Calculated properties

When the gas-phase ligand transfer Ti(N(CH₃)₂)4 + SiH(CH₃)₃ -> TiH(N(CH₃)₂)3 + Si(CH₃)₃(N(CH₃)₂) is calculated with ωB97X-D3(BJ), the newly formed Ti–H bond distance in product 1 is 1.73 Å, the first-product Mayer bond order for the newly created Ti–H bond is 0.92, the Hirshfeld atomic charge of titanium in product 1 is 0.43 e, the new Si–N bond length in the second product is 1.74 Å, the Mayer bond index for the Si-N bond formed in the second product is 1.07 and the q_Hirshfeld(Si) in product 2 is 0.41 e.

We ran ωB97X-D3(BJ) on the gas-phase ligand exchange TiI4 + GeH4 → TiHI3 + GeH3I and found that its newly formed Ti–H bond distance in product 1 is 1.65 Å, its first-product Mayer bond order for the newly created Ti–H bond is 0.97, its Hirshfeld atomic charge of titanium in product 1 is 0.24 e, its new Ge–I bond length in the second product is 2.49 Å, its Mayer bond index for the Ge-I bond formed in the second product is 1.04 and its q_Hirshfeld(Ge) in product 2 is 0.27 e.